First-principles data

- (1 0 0)-oriented calcium copper oxychloride surface (space group I4/mmm, no. 139), 9.6 Å thin film: DFT (PBEsol) density of states within about 0.2 eV of the Fermi energy 0.231 states/eV per atom
- K₂CdSn (space group Cmcm, no. 63), Cdᵢ[0] center, 32-atom supercell: HSE06 hybrid DFT calculated widest band gap in the vicinity of the Fermi level 0.249 eV, calculated E_LUMO − E_HOMO 0.249 eV
- Y₄SnC₂Bi (space group P6̄m2, no. 187): DFT (PBEsol) density of states within about 0.2 eV of the Fermi energy 0.379 states/eV per atom, Hill shear modulus 49.63 GPa, Young's modulus (Voigt–Reuss–Hill average) 124.5 GPa, stiffness matrix element C11 155.4 GPa, stiffness matrix element C12 52.07 GPa, stiffness matrix element C13 47.22 GPa
- Ba4Mg4AsP3O2 (space group Amm2): DFT (PBEsol) (remark: doubtful: the gap is so narrow that the bands may be inverted) harmonic mean of the directional hole effective masses 0.417 mₑ
- (0 1 0)-oriented magnesium sesquicarbide surface (space group C2/m, no. 12), 14.0 Å thin film: HSE06 hybrid DFT electron affinity 2.10 eV
- YPd2Ga (space group Pnma), (001) surface, 8.3 Å film: HISS work function Φ 3.74 eV
- Ta6InSn (space group Pm-3): optB88-vdW formation energy per atom 0.09 eV atom⁻¹
- CsLi₂BaBr₅ (space group P4/mmm, no. 123), S(Br) center (6-fold site), 1 out of 20: r2SCAN+D4 total spin magnetic moment of the cell 1 μB, largest single-site spin moment (m_max) 0.623 μB
- magnesium tetraboride (space group Pnma, no. 62): HSE06 hybrid DFT calculated VBM–CBM gap 0.70 eV
- MnP-type PdSi (space group Pnma), (110) surface, 7.3 Å film: rev-vdW-DF2 (remark: doubtful: it includes the strain energy of another functional's geometry) surface energy σ 1.70 J m-2
- Hg3SeTe2 (space group Imm2), (010) surface, 20.3 Å film: r2SCAN meta-GGA electron affinity 4.94 eV
- CaPdAs₂ (space group P2₁/m, no. 11), P(As) center (4-fold site), 1 out of 16: optB88-vdW density of states within about 0.4 eV of the Fermi energy 0.347 states/eV per atom
- Ag8Al (space group I4/mmm), (001) surface, 4.1 Å film: r2SCAN meta-GGA (remark: doubtful: the k-mesh, or the interpolation on it, may be too coarse) density of states within about 0.2 eV of the Fermi energy 0.252 states/eV per atom
- NiAl₅ (space group P4/mmm, no. 123): r2SCAN+rVV10 formation energy per atom -0.21 eV atom⁻¹
- AuCu4 (space group I4/m), (110) surface, 12.4 Å film: HSE06 hybrid DFT calculated VBM–CBM gap 0.00 eV
- GaAl6P2As5 (space group R3m), Sn substituting for Al (site 6 of 6), 1 in 18: DFT-LDA (remark: doubtful) total spin magnetic moment of the cell 0.207 μB, largest single-site spin moment (m_max) 0.042 μB